According to r²SCAN, LiSc5P4S2 (R-3m) has a net magnetic moment of 0.00 μB/atom.
According to r²SCAN, Ti4SiAs3 (P-6m2) has a net magnetic moment of 0.00 μB/atom.
At the r²SCAN+rVV10 level, MnTiTe2 (P63/mmc) shows a net magnetic moment of 0.00 μB/atom.
At the r²SCAN+rVV10 level, SiF4 (I-43m) shows a net magnetic moment of 0.00 μB/atom.